Simulation summary

compound & case & functional & remark & result \\
\hline
amorphous SiO2 with 4.1×10¹⁴ OH/cm² & reaction O-H* + Si2Cl6 → O-Si(SiCl3)Cl2* + HCl, in-plane cell area 1.45 nm², pressure of the gas 10 Pa & transition-state theory on rev-vdW-DF2//r²SCAN+rVV10 & not checked against measurements; one patch of a glass that a learned potential made; the slab has a lower form & Ea,des of the gaseous product at 250 °C (Arrhenius) 0.29 eV; lg(k_des/s⁻¹) for gaseous product desorption, T = 250 °C 12.3 \\
amorphous Al2O3 with 7.2 OH per nm² & reaction O-H* + AlMe3 → O-AlMe2* + CH4 (AlMe3 = trimethylaluminium), 1.11 nm² cell, gas at 10 Pa & transition-state theory on ωB97M-V//r²SCAN+rVV10 & not checked against measurements; one patch of a glass that a learned potential made; the slab has a lower form & Ea,des of the gaseous product at 250 °C (Arrhenius) 0.11 eV; lg(k_des/s⁻¹) for gaseous product desorption, T = 250 °C 12.0 \\
amorphous HfO2 with 6.7×10¹⁴ OH/cm² & reaction [C2H3O2]* + Ru(tmm)(CO)3 → [C2H3O2]Ru(tmm)(CO)2* + CO (Ru(tmm)(CO)3 = tricarbonyl(trimethylenemethane)ruthenium) at a full inhibitor layer of acetic acid (bound by AcOH + OH* → C2H3O2* + H2O; 6.7 per nm²), less one molecule per cell,, in-plane cell area 1.19 nm², pressure of the gas 10 Pa & transition-state theory on ωB97M-V//r²SCAN+rVV10 & not checked against measurements; one patch of a glass that a learned potential made; with estimated vibrations & Ea,des of the gaseous product at 250 °C (Arrhenius) 0.17 eV; lg(k_des/s⁻¹) for gaseous product desorption, T = 250 °C 12.2 \\
β-Si3N4(0001) with 6.0 OH and 6.0 NH per nm² & reaction O-H* + Ru(EtCp)2 → O-Ru(EtCp)* + EtCpH (Ru(EtCp)2 = bis(ethylcyclopentadienyl)ruthenium) at a full inhibitor layer of (dimethylamino)trimethylsilane (bound by SiMe3(NMe2) + H* → SiC3H9* + C2H7N; 2.0 per nm²), less one molecule per cell,, 1.50 nm² cell, gas at 10 Pa & transition-state theory on rev-vdW-DF2//r²SCAN+rVV10 & not checked against measurements; the slab has a lower form; with estimated vibrations & Ea,des of the gaseous product at 250 °C (Arrhenius) 1.43 eV; lg(k_des/s⁻¹) for gaseous product desorption, T = 250 °C 5.9 \\
amorphous TiO2 with 4.1 OH per nm² & reaction O-H* + Hf(NMe2)4 → O-Hf(NMe2)3* + HNMe2 (Hf(NMe2)4 = tetrakis(dimethylamido)hafnium) at a full inhibitor layer of pyridine (bound by pyridine + H* → C5H6N*; 1.4 per nm²), less one molecule per cell,, 1.46 nm² cell, gas at 10 Pa & transition-state theory on optB88-vdW//r²SCAN+rVV10 & not checked against measurements; one patch of a glass that a learned potential made; with estimated vibrations & Ea,des of the gaseous product at 250 °C (Arrhenius) 1.31 eV; lg(k_des/s⁻¹) for gaseous product desorption, T = 250 °C 5.4 \\
hydroxylated m-ZrO2(-111) with 4.5 bridging OH/nm² & reaction O-H* + Zr(NMe2)4 → O-Zr(NMe2)3* + HNMe2 (Zr(NMe2)4 = tetrakis(dimethylamido)zirconium) at a full inhibitor layer of (dimethylamino)trimethylsilane (bound by SiMe3(NMe2) + H* → SiC3H9* + C2H7N; 3.0 per nm²), less one molecule per cell,, in-plane cell area 1.33 nm², pressure of the gas 10 Pa & transition-state theory on r²SCAN+rVV10 & not checked against measurements; with estimated vibrations & Ea,des of the gaseous product at 250 °C (Arrhenius) 0.63 eV; log10 of the attempt frequency for desorption of the volatile product in s⁻¹ at 250 °C 18.9; lg(k_des/s⁻¹) for gaseous product desorption, T = 250 °C 12.8 \\
amorphous MoO3 with 4.1 OH per nm² (a model of molybdenum's native oxide) & reaction O-H* + Hf(NEtMe)4 → O-Hf(NEtMe)3* + HNEtMe (Hf(NEtMe)4 = tetrakis(ethylmethylamido)hafnium), 1.46 nm² cell, gas at 10 Pa & transition-state theory on optB88-vdW//r²SCAN+rVV10 & not checked against measurements; an upper limit; one patch of a glass that a learned potential made & Ea,des of the gaseous product at 250 °C (Arrhenius) 0.64 eV; lg(k_des/s⁻¹) for gaseous product desorption, T = 250 °C 12.2 \\